Simulation summary

compound, space group, method, result
SrAl2Te4, I422, PET-OMAD-S (machine-learned potential), c44 20.15 GPa; Poisson's ratio (Voigt–Reuss–Hill average) 0.232; longitudinal sound velocity vl (polycrystalline) 3.183 km s⁻¹; vt (polycrystal) 1.880 km s⁻¹; Debye temperature (elastic) 195.5 K
CaLa2ZrO6, R-3, PBEsol, B0 100 GPa
RbCdYBr5Cl, P1, LDA, calculated band-gap energy 3.08 eV
Ti2Ru3IrAl2, I-4m2, AM05, cell volume per atom 13.6 Å3/atom